[r2SCAN meta-GGA] Lu4NO3 (Pm-3m), cell parameters taken from Sc4NO3: calculated Eg = 0.0 eV
[rev-vdW-DF2] InBrF (C2/m): calculated Eg = 1.9 eV
[HSE06 hybrid DFT] hafnium iridium silicide (HfIrSi) (Pnma): calculated Eg = 0.0 eV; vs observed: band gap 0 eV (C37 (Co2Si type), a metal, no gap)
[HSE06 hybrid DFT] Sr-Pt-Ag compound SrPtAg4 (P-6m2): calculated Eg = 0.0 eV
[HSE06 hybrid DFT] HgCd2SSe2 (Imm2): calculated Eg = 1.0 eV
[WC] Lu3ScHfN4 (Cm), +1.5% shear strain between [010] and [100]: calculated Eg = 0.0 eV
[M11] Cs2HfBr5I (I4mm): calculated Eg = 8.7 eV
[HSE06 hybrid DFT] Hg5Se4Te (P3m1), -1.5% uniaxial strain along [0001], other dimensions held: calculated Eg = 0.0 eV
[r2SCAN meta-GGA] Mn-Fe-Co-Ni compound MnFeCoNi (R3m): calculated Eg = 0.0 eV
[MS2] CIF3 (Cmc21), +1.5% biaxial strain in the (010) plane: calculated Eg = 4.1 eV
[OFR2] hafnium zirconium molybdenum selenide (HfZrMoSe6) (P312): calculated Eg = 0.0 eV
[PBEsol+D3] zinc cadmium sulfide (Zn3Cd5S8) (Pm): calculated Eg = 1.2 eV
[r2SCAN meta-GGA] titanium hafnium niobium oxide (TiHf2NbO8) (C222): calculated Eg = 0.2 eV
[PBEsol+DMFT] C16H24Br4CuN2 (C2) (remark: doubtful: the run may have ended in a false, metastable or unconverged electronic or spin state): calculated Eg = 0.0 eV
[DFT (PBEsol)] V-Fe compound V3Fe (Pm-3n), cell parameters taken from V3Rh: calculated Eg = 0.0 eV
[AM05] rubidium lithium indium fluoride (RbLi2InF6) (R-3): calculated Eg = 5.6 eV